DFT results

We ran DFT-HSE06 on wurtzite AlN with Mg on 37.5% of the cation sites and Mo on 12.5% of the cation sites (stress-free, one quasi-random Al24Mg18Mo6N48 cell, single domain) (remark: not checked against measurements; an electronic state is unsure) and found that its piezoelectric constant e33 is 2.41 C/m², its piezoelectric constant e31 is -0.37 C/m², its piezoelectric constant e15 is -0.24 C/m² and its piezoelectric constant e31,f of a clamped film is -1.82 C/m².
We ran ωB97M-V//ωB97X-D3(BJ) on the gas-phase dissociative electron attachment e⁻ + 4-MeOC6H4NH2 → C7H8NO (SMILES COc1ccc([NH])cc1) + H⁻ (parent molecule: 4-methoxyaniline) (remark: not checked against measurements) and found that its thermochemical threshold energy at 0 K is 2.97 eV.
When a Ti atom (in Cl3Ti; bonded to 3 Cl, and to 2 O and Ru of the surface) of the adsorbed product of the step TiCl4 → TiCl3* + Cl* on (2×2)-O/Ru(0001) (0.25 ML, hcp hollow) (adsorbed at an areal density of 0.99/nm²) is calculated with r2SCAN+rVV10 (remark: the product may have lower forms), the shortest bond length Ti-Cl is 2.21 Å, the longest bond length Ti-Cl is 2.48 Å, the shortest bond length Ti-O (to the surface) is 1.83 Å, the longest bond length Ti-O (to the surface) is 1.88 Å, the bond length Ti-Ru (to the surface) is 2.66 Å and the height above the adsorbate-free surface's top heavy atom is 1.4 Å.
We ran ωB97X-D3(BJ) on gaseous SnMe2(NH2)2⁻ (doublet, anion of: diamidodimethyltin) (remark: the ion is at best metastable) and found that its Sn-C distance (center to ligand) is 2.173 Å, its Sn-N distance (center to ligand) is 2.201 Å, its C-Sn-C angle is 104 degrees, its C-Sn-N angle is 95 degrees and its N-Sn-N angle is 164 degrees.
When a nearest-neighbor v_Ga–v_N pair in gallium nitride (charge +2, spin 1, about Cs symmetry, nucleus: Ga with 4 N at 1.93 to 1.94 Å, 1.93 Å from the atom with the most spin, mean of 2 alike) is calculated with DD-PBE0 on HSE06 geometries (remark: the isotropic part lacks core polarization), the isotropic ⁶⁹Ga hyperfine coupling a is -46.9 MHz and the axial ⁶⁹Ga hyperfine coupling b (A∥ = a + 2b) is 2.18 MHz.
We ran transition-state theory on RPBE//r2SCAN+rVV10 on the reaction SiH2Cl2(g) → SiH2Cl* + Cl* (dissociative adsorption; SiH2Cl goes to the Ge atom and Cl to the Si atom) at the two atoms of one dimer (bare Si and bare Ge) on otherwise H-covered Si0.75Ge0.25(001)-2×1, strained to the lattice of Si (−1.0%) (2.36 nm² cell) (remark: r2SCAN+rVV10 missed its lab check on barriers; a barrierless path may exist; one random arrangement of the alloy) and found that its log10 of the rate of crossing the barrier in s⁻¹ (from the gas at 1 Torr, per free site, 400 °C) is -2.2, its log10 of the rate of crossing the barrier in s⁻¹ (from the gas at 1 Torr, per free site, 600 °C) is -1.4, its log10 of the rate of crossing the barrier in s⁻¹ (from the gas at 1 Torr, per free site, 800 °C) is -0.8 and its log10 of the rate of crossing the barrier in s⁻¹ (from the gas at 1 Torr, per free site, 1000 °C) is -0.4.
We ran HSE06 on r2SCAN geometries on Si substituting for In at the In core of a 90° Shockley partial in indium phosphide (space group #216) (Burgers vector 1/6⟨112⟩, line along ⟨110⟩, glide plane (111), core structure: glide set, with the double-period reconstruction, one defect per 16.7 Å of line) (remark: not checked against measurements) and found that its most stable charge state (at the core, Fermi level 64% of the way up the gap) is 1 e and its most stable charge state (in the bulk, Fermi level 64% of the way up the gap) is 1 e.
We ran DFT-r2SCAN on one added water molecule (whole or as two hydroxyls) in amorphous Ga-Zn oxide (Ga:Zn = 5:1) (at a site beside a void where it rests at charge 0 as two hydroxyls, with O bonded to Ga at 1.90 Å, Ga at 1.93 Å, Zn at 2.18 Å, and O bonded to Ga at 1.89 Å, Fermi level at the conduction band minimum, against water vapour) (remark: a learned potential made the glass; not checked against measurements, and a related check on crystals missed; without dispersion; one site in one model; includes a lasting rearrangement of the glass) and found that its formation energy (charge 0) is -0.88 eV.
We ran PBE0-D3(BJ)//ωB97X-D3(BJ) on the gas-phase electron-impact dissociative ionization Si(O)H(OH) + e⁻ → Si(O)H⁺ (rearranged) + OH + 2e⁻ (remark: not checked against measurements) and found that its thermochemical threshold energy at 0 K is 11.61 eV.
When the Σ9 (114)[1-10] symmetric tilt grain boundary in diamond-cubic C is calculated with DFT-HSE06 (remark: not checked against measurements; a lower structure may exist), the grain boundary energy is 2.504 J/m².
When wz-GaN:Zn,Zr with 4.17% Zn and 4.17% Zr as percentages of all cation sites (cell and ions relaxed to zero stress, single Ga44Zn2Zr2N48 SQS cell) is calculated with DFT (LDA) (remark: not checked against measurements), the lattice constant a is 3.173 Å and the lattice constant c is 5.154 Å.
We ran scalar-relativistic Hartree-Fock on the V + Cs system (two neutral atoms in free space) (lowest-lying state found, measured from the free-atom dissociation limit) (remark: not checked against measurements) and found that its interaction energy (1.3 Å apart) is 59.75 eV, its interaction energy (1.4 Å apart) is 42.01 eV, its interaction energy (1.5 Å apart) is 29.89 eV, its interaction energy (1.6 Å apart) is 21.45 eV, its interaction energy (1.8 Å apart) is 11.41 eV and its interaction energy (2 Å apart) is 6.498 eV.
When the gas-phase abstraction Rh(acac)3 + H → Rh(CH3C(O)CHC(CH2)O)(acac)2 + H2 (acac: acetylacetonate) is calculated with ωB97X-D3(BJ), the activation entropy at 298 K and 1 bar (from separated reactants, doublet path) is -85.2 J/(mol K) and the zero-point contribution to the activation enthalpy (from separated reactants, doublet path) is -6.6 kJ/mol.
When gaseous InCl2(py) (name: dichloro(pyridine)indium) is calculated with ωB97M-V//ωB97X-D3(BJ) (remark: not checked against measurements), the adiabatic ionization energy is 6.44 eV.
When the band of the skeletal bend at Si bonded to two C, N and O (the lower in wavenumber of 2 such; 2 modes per cell) at the reacting site after the step O-H* + SiMe2(NMe2)2 → O-SiMe2(NMe2)* + HNMe2 on hydroxylated monoclinic HfO2(-111), with 2.3 terminal OH and 2.3 bridging OH per nm² (1.3 nm² cell) is calculated with DFT-PBEsol (remark: not checked against measurements; the product may have lower forms; less sure, as it couples to atoms that were held; rough, from few k-points), the infrared intensity (per cell, summed over both in-plane directions) is 26 km/mol.
When a C_Al center in sapphire (alumina) (charge 0, spin 1/2, about C3 symmetry, nucleus: Al with 6 O at 1.83 to 2.12 Å, 3.17 Å from the atom with the most spin, mean of 3 alike) is calculated with r2SCAN on HSE06 geometries (remark: the isotropic part lacks core polarization), the isotropic ²⁷Al hyperfine coupling a is 14.7 MHz and the axial ²⁷Al hyperfine coupling b (A∥ = a + 2b) is 1.47 MHz.